Simulation summary

crystal  space group  system  functional  four-phonon scattering fraction for heat-carrying modes at 300 K from the Boltzmann transport equation with r2SCAN [%]  thermal-conductivity-weighted median phonon mean free path at 300 K from r2SCAN BTE calculations [nm]
Ba4GeTe2  I-42d  temperature: 300  r2SCAN  12  8.6
BrFRa  P4/nmm  temperature: 300  r2SCAN  16  13.7
LuYSc2O6  Pmn21  temperature: 300  r2SCAN  14  25.5
AuInS2  R-3m  temperature: 300  r2SCAN  9  87.7